Within HSE12s, ordered Mg0.5Hg0.5S in Pna21, #33 is found to have a calculated band gap of 2.5 eV. the Al2InP2Sb(11-20) surface in P3m1, #156 (4.1 Å thick film) was studied in HSE06 hybrid DFT, where its calculated band gap equals 2.5 eV. In substituting for W in a sheet of WMoSSe3 (1 in 6) was studied in DFT (PBEsol) (remark: doubtful), where its ionization potential equals 5.3 eV. manganese metagermanate (MnGeO3) in Cmcm, #63 was studied in DFT (PBEsol) (remark: not the ground state), where its calculated widest gap near the Fermi level equals 0.205 eV and its calculated gap between filled and empty levels equals 0.205 eV. Within DFT (PBEsol), the ordered HgS0.5Se0.5(110) surface in I-42d, #122 (8.5 Å thick film) is found to have a calculated band gap of 0.6 eV. Experimentally, undoped CdSe (P63mc) has a band gap of 1.74 eV (300 K). A C substitutional on Se in wurtzite cadmium selenide in P63mc, #186 (substituted fraction x = 1/18) was studied in r2SCAN+D3(BJ), where its calculated widest gap near the Fermi level equals 0.362 eV and its calculated gap between filled and empty levels equals 0.221 eV. GaMg3 in P-6m2, #187 was studied in OFR2, where its density of states within about 0.2 eV of the Fermi level equals 0.371 states/eV per atom. A neutral H-site vacancy (10-fold site) in a sheet of LuH2Br (calculated in a cell of 32 atoms) was studied in HSE06 hybrid DFT (remark: doubtful), where its net spin moment of the cell equals 0.500 μB and its largest spin moment on one atom equals 0.056 μB. Within HSE06 hybrid DFT, a Sb substitutional on Cd (site 5 of 5) in ordered Cd0.625Zn0.375S0.75Te0.25 in R3m, #160 (substituted fraction x = 1/15) is found to have a calculated widest gap near the Fermi level of 0.541 eV, a calculated gap between filled and empty levels of 0.541 eV, a net spin moment of the cell of 1 μB and a largest spin moment on one atom of 0.337 μB. A neutral Sn antisite on the Si site (site 2 of 9) in ordered Sn0.4375Si0.5625 in Cm, #8 (calculated in a cell of 48 atoms) was studied in DFT-LDA, where its calculated gap between filled and empty levels equals 0.000 eV. Measurements on TiAl (tetragonal P4/mmm) find a = 2.826, c = 4.074 Å (phase in multiphase Dy-doped Ti-Al alloy, XRD Rietveld refinement). γ-TiAl in P4/mmm was studied in r2SCAN meta-GGA, where its lattice constant a equals 2.813 Å and its lattice constant c equals 4.057 Å. A neutral Sr antisite on the Ba site (next to 1 Ba, 12 Mg and 3 Sr) in ordered Ba0.75Sr0.25Mg2 in P3m1, #156 (calculated in a cell of 36 atoms) was studied in r2SCAN meta-GGA, where its density of states within about 0.4 eV of the Fermi level equals 0.750 states/eV per atom. Within r2SCAN meta-GGA, a Si substitutional on Ge (4-fold site) in CuZrGe2 in P4/nmm, #129 (substituted fraction x = 1/16) is found to have a substitution energy of -0.1 eV. Ti3TaRu2 in P4/mmm was studied in r2SCAN meta-GGA, where its density of states within about 0.2 eV of the Fermi level equals 0.635 states/eV per atom. the Zn6RuCa2(0001) surface in P-3m1, #164 (5.8 Å thick film) was studied in r2SCAN+SOC, where its surface energy equals 0.9 J/m2. Within HSE06 hybrid DFT, the InCo4O8(001) surface in F-43m, #216 (12.2 Å thick film) (remark: doubtful: it includes the strain energy of another functional's geometry) is found to have a surface energy of 0.2 J/m2. Within BEEF-vdW, a neutral Zn antisite on the Ga site in GaZnNO in Pmc21, #26 (calculated in a cell of 32 atoms) is found to have a net spin moment of the cell of 0.907 μB and a largest spin moment on one atom of 0.135 μB. Within HSE06 hybrid DFT, InAg2Mg in Fm-3m, #225 is found to have a density of states within about 0.4 eV of the Fermi level of 0.192 states/eV per atom. Within HSE06 hybrid DFT, a neutral Sb antisite on the As site in ordered GaP0.5As0.25Sb0.25 in Pm, #6 (32-atom simulation cell, with respect to the elemental phases) (remark: doubtful: it includes the strain energy of another functional's geometry) is found to have a formation energy of 0.7 eV. Ni2Ag2In5Bi in P3m1 was studied in r2SCAN meta-GGA, where its lattice constant a equals 4.537 Å and its lattice constant c equals 11.87 Å. A neutral W vacancy (next to 8 W) in NbW5Mo2 in I4/mmm (32-atom cell) was studied in r2SCAN meta-GGA, where its density of states within about 0.4 eV of the Fermi level equals 0.495 states/eV per atom. A neutral Cu-site vacancy in CuNiY2C in P4/mmm, #123 (30-atom simulation cell, with respect to the elemental phases) was studied in MS-PBEl (remark: doubtful: it includes the strain energy of another functional's geometry), where its formation energy equals 0.5 eV. the NiPtCoSi3(11-20) surface in R3m, #160 (3.7 Å thick film) was studied in r2SCAN+rVV10 (remark: doubtful: the cells may differ in a second way, such as a distortion that only some of them made, so their differences needn't come from the stated change), where its density of states within about 0.2 eV of the Fermi level equals 0.649 states/eV per atom. Within r2SCAN meta-GGA, the CoFe3Mn3(11-20) surface in R3m, #160 (3.6 Å thick film) (remark: not the ground state; doubtful) is found to have a work function of 3.7 eV. the PtRh3(100) surface in I4/mmm, #139 (3.8 Å thick film) was studied in BEEF-vdW, where its density of states within about 0.2 eV of the Fermi level equals 2.213 states/eV per atom. Within HSE06 hybrid DFT, Ga2TiZr2 in C2/m, #12 is found to have a density of states within about 0.4 eV of the Fermi level of 0.627 states/eV per atom. A Te substitutional on P in V5P3 in P63/mcm, #193 (substituted fraction x = 1/12) was studied in r2SCAN meta-GGA, where its lattice constant a equals 6.982 Å, its lattice constant c equals 4.820 Å, its mean distance from the doped site to its 11 nearest neighbours equals 2.665 Å and its change in volume per atom equals 3.030 %. Experimentally, undoped Mg2SiO4 (forsterite, Pnma) has a band gap of 8.7 eV (300 K, normal-incidence specular reflectance). Within HSE06 hybrid DFT, Cd substituting for Mg in Mg2SiO4 in Fd-3m (1 in 16) is found to have a calculated widest gap near the Fermi level of 6.108 eV and a calculated gap between filled and empty levels of 6.108 eV. Within AM05, RhAsP in P21/c, #14 (remark: doubtful: it includes the strain energy of another functional's geometry) is found to have a formation energy of -0.6 eV/atom. the ZrSrPI(11-20) surface in R3m, #160 (6.1 Å thick film) was studied in v2-sregTM, where its calculated band gap equals 0.0 eV. Within HSE06 hybrid DFT, a Sb substitutional on Zn in ordered Cd0.75Zn0.25O in Pmn21, #31 (substituted fraction x = 1/4) (remark: doubtful: it includes the strain energy of another functional's geometry) is found to have a substitution energy of 1.7 eV. Within PET-OMat-S (machine-learned potential), a Co substitutional on Al in B2 AlPd (substituted fraction x = 1/16) is found to have a substitution energy of 1.7 eV.